Simulation summary

Within r²SCAN+rVV10, trigonal InSeCl (P-3m1, No. 164) is found to have a net magnetization of 0.00 μ_B/atom.
orthorhombic CdNa2O2 (Pnma, No. 62) was studied in r2SCAN meta-GGA, where its net magnetization equals 0.00 μ_B/atom.